Computed values

TiC2O6 (space group C222) / optB88-vdW (remark: doubtful) / harmonic mean of the directional hole effective masses: 2.037 m_e